Calculated properties

tetragonal La2DyAg (I4/mmm, no. 139); DFT (r2SCAN); density of states within about 0.2 eV of the Fermi level: 2.030 states/eV per atom; spin polarisation near the Fermi level: -44.66 %; largest spin moment on one atom: 4.804 μB
tetragonal Nb5Se4 (I4/m, no. 87); WC; density of states within about 0.2 eV of the Fermi level: 0.557 states/eV per atom
hexagonal Ba4Pt2AuZn (P-6m2, no. 187), +2.4% biaxial strain parallel to (11-20); r2SCAN+SOC; density of states within about 0.2 eV of the Fermi level: 0.709 states/eV per atom
Nb7Cu (I4/mmm); DFT (r2SCAN); density of states within about 0.2 eV of the Fermi level: 1.007 states/eV per atom
rhombohedral NiCuCl6 (R-3, no. 148); DFT (r2SCAN); density of states within about 0.2 eV of the Fermi level: 0.950 states/eV per atom
orthorhombic PtCo3 (Imm2, no. 44); DFT-PBEsol; density of states within about 0.2 eV of the Fermi level: 0.860 states/eV per atom; mean Fermi velocity: 3.500 10⁵ m/s; spin polarisation near the Fermi level: -61.45 %; largest spin moment on one atom: 1.729 μB; magnetocrystalline anisotropy (positive for an easy axis): 0.521 meV/atom; magnetocrystalline anisotropy per volume (positive for an easy axis): 7.125 MJ/m³; vs measured: PtCo3 (hexagonal, P63/mmc): magnetic anisotropy constant = 2.1 MJ/m³ (298 K)
orthorhombic MgHg3Se3Te (Pmm2, no. 25); N12; density of states within about 0.2 eV of the Fermi level: 0.428 states/eV per atom
orthorhombic TaCoNi2Si5 (Imm2, no. 44); SOGGA11; density of states within about 0.2 eV of the Fermi level: 0.350 states/eV per atom
tetragonal Mg4PbP2Bi2 (P4/mmm, no. 123); DFT (r2SCAN) (remark: doubtful: the average over energy may be far from the value at the Fermi level itself, and can even change the other way); density of states within about 0.2 eV of the Fermi level: 0.568 states/eV per atom
MnSiAl2 (I4/mmm); hybrid DFT (HSE06); density of states within about 0.2 eV of the Fermi level: 0.285 states/eV per atom; spin polarisation near the Fermi level: 11.75 %; largest spin moment on one atom: 3.905 μB
WC-type NbN, [1-100], [0001] shear strain component = +0.75%; rMS-RPBEl; density of states within about 0.2 eV of the Fermi level: 0.106 states/eV per atom; energy relative to the unstrained cell: 0.495 meV/atom; shear stress: 1.684 GPa
trigonal Co8NiIr (P3m1, no. 156); DFT-PBEsol; density of states within about 0.2 eV of the Fermi level: 0.968 states/eV per atom; spin polarisation near the Fermi level: -40.28 %; largest spin moment on one atom: 1.666 μB
trigonal CoNiCuAl2 (P3m1, no. 156); WC; density of states within about 0.2 eV of the Fermi level: 0.566 states/eV per atom
AuZn5 (Amm2); DFT-PBEsol; density of states within about 0.2 eV of the Fermi level: 0.185 states/eV per atom; energy relative to the Cmmm structure: -15.27 meV/atom
monoclinic Ba2NiI (P21/m, no. 11), cell parameters taken from Sr2NiI; DFT (r2SCAN); density of states within about 0.2 eV of the Fermi level: 0.739 states/eV per atom
orthorhombic Sc5Sb4Te (Immm, no. 71); DFT-PBEsol; density of states within about 0.2 eV of the Fermi level: 0.265 states/eV per atom
PuIr3B2 (P6/mmm), +0.8% biaxial strain in the (0001) plane; DFT (LDA); density of states within about 0.2 eV of the Fermi level: 1.190 states/eV per atom; spin polarisation near the Fermi level: 91.39 %; largest spin moment on one atom: 4.797 μB
rhombohedral MgFeCl6 (R-3, no. 148); DFT-PBEsol (remark: doubtful: the average over energy may be far from the value at the Fermi level itself, and can even change the other way); density of states within about 0.2 eV of the Fermi level: 0.648 states/eV per atom
cubic Ir7Zn (Fm-3m, no. 225); DFT (r2SCAN) (remark: doubtful); density of states within about 0.2 eV of the Fermi level: 0.703 states/eV per atom
hexagonal HfPtIn (P-62m, no. 189); AM05; density of states within about 0.2 eV of the Fermi level: 0.287 states/eV per atom
PdPtSi2 (Pmc21); TM; density of states within about 0.2 eV of the Fermi level: 0.243 states/eV per atom
trigonal SnTiSe2Te2 (P3m1, no. 156), under 1.5 GPa pressure; rev-vdW-DF2; density of states within about 0.2 eV of the Fermi level: 0.467 states/eV per atom
monoclinic Ag4Au5Zn (P2/m, no. 10); WC; density of states within about 0.2 eV of the Fermi level: 0.272 states/eV per atom
hexagonal Ti2PSb (P63/mmc, no. 194), ε_[11-20] = -1%, uniaxial; DFT-PBEsol; density of states within about 0.2 eV of the Fermi level: 0.341 states/eV per atom; energy relative to the unstrained cell: 1.057 meV/atom; uniaxial stress, positive in tension: -1.507 GPa
tetragonal Ca2Au4Zn3Ga (P-4m2, no. 115); DFT-PBEsol (remark: doubtful); density of states within about 0.2 eV of the Fermi level: 0.416 states/eV per atom
rhombohedral MnCr2PbSe6 (R3, no. 146); hybrid DFT (HSE06); density of states within about 0.2 eV of the Fermi level: 0.221 states/eV per atom; spin polarisation near the Fermi level: 78.75 %; largest spin moment on one atom: 4.124 μB
cubic PdAgZnCd (F-43m, no. 216); DFT-PBEsol; density of states within about 0.2 eV of the Fermi level: 0.308 states/eV per atom; mean Fermi velocity: 11.90 10⁵ m/s; shear modulus (Hill average): 17.64 GPa; Young's modulus (Hill average): 50.58 GPa; elastic constant C11: 128.7 GPa; elastic constant C12: 125.7 GPa
tetragonal Hf2Ru (I4/mmm, no. 139); AM05; density of states within about 0.2 eV of the Fermi level: 1.056 states/eV per atom; mean Fermi velocity: 3.183 10⁵ m/s
orthorhombic CaLa3Te4 (Cmmm, no. 65), cell parameters taken from SrLa3Te4; DFT (r2SCAN); density of states within about 0.2 eV of the Fermi level: 0.598 states/eV per atom
orthorhombic MnRuZn4 (Immm, no. 71); hybrid DFT (HSE06) (remark: not the ground state); density of states within about 0.2 eV of the Fermi level: 0.226 states/eV per atom; spin polarisation near the Fermi level: -10.76 %; largest spin moment on one atom: 4.346 μB
cubic SrBaHfVO6 (F-43m, no. 216); DFT (LDA); density of states within about 0.2 eV of the Fermi level: 0.358 states/eV per atom; spin polarisation near the Fermi level: 82.90 %; largest spin moment on one atom: 0.713 μB
CrB-type NbB, +3% biaxial strain parallel to (010); rev-vdW-DF2; density of states within about 0.2 eV of the Fermi level: 0.241 states/eV per atom; mean Fermi velocity: 5.343 10⁵ m/s